First-principles data

Cl on O's site in amorphous Ga-Zn oxide (Ga:Zn = 1:1) by DD-PBE0 (remark: a learned potential made the glass; not checked against measurements; some of its traps are shallow in r2SCAN, and may ionise in a larger cell) => σ[ε(+1/-1)], site-to-site 0.21 eV